DFT results

optB88-vdW gives Ga<sub>2</sub>AlN<sub>2</sub>P (space group #156) (-0.75% biaxial strain in the (0001) plane) a DOS near E<sub>F</sub> (about ±0.4 eV) of 0.071 states/eV per atom.